## transition state 3 for Si-N bond scission of SiF3-NHSiF3 (cluster model of Si3N4) by H2O in water, 3 further explicit waters, in pure water, associative path; at this point: 2 H transfers
B3LYP-D4/C-PCM results
silicon–nitrogen separation along the bond to the leaving group: 1.851 angstrom
imaginary frequency magnitude: 737 1/cm

## third transition state in the aqueous cleavage of the Si-N bond of Si(OH)2F-NHSiH3 (a cluster model of silicon nitride) by HO2⁻ (keeping its O-O bond), 3 further explicit waters, etchant at 1 mol/L, associative path; at this point: Si-N breaks
B3LYP-D4/C-PCM results
silicon–nitrogen separation along the bond to the leaving group: 2.431 angstrom
imaginary frequency magnitude: 165 1/cm

## water-solvated SiF3-NHSiF3, reactant, before attack at the bond written as a dash
B3LYP-D4/C-PCM results
silicon–nitrogen separation along the bond to the leaving group: 1.685 angstrom

## first transition structure in the reaction where the OH⁻ anion cleaves the Si–N bond of Si(NH2)3–NH2 (a molecular model of silicon nitride) in water, 6 further explicit waters, etchant at 1 mol/L, associative path; at this point: Si-O forms
B3LYP-D4/C-PCM results
silicon–nitrogen separation along the bond to the leaving group: 1.767 angstrom
imaginary frequency magnitude: 107 1/cm
internuclear distance of the nascent Si–O bond: 2.557 angstrom
angle between the forming bond and the leaving-group bond: 178 degrees